Formula & System & Theory & Remark & Binding energy (positive if bound) relative to interstitial H 5.9 Å into the amorphous SiO2 (Fermi level at the CBM of β-Ga2O3) [eV] \\
\hline
V_O–H complex near the a-SiO$_2$/β-Ga$_2$O$_3$($\bar{2}$01) interface & 1.0 Å into the β-Ga2O3 from interface 1 & r2SCAN & one site in one model; not checked against measurements & 1.01 \\